MnRhIr6 (Fmmm) by GAM → magnetic moment 0.4 Bohr magnetons per atom